Simulation summary

With DFT (PBEsol), we obtain for a 2D sheet of MoTe₂ (bilayer, parallel stacking, Te over Mo) (remark: doubtful) an electron affinity of 3.86 eV.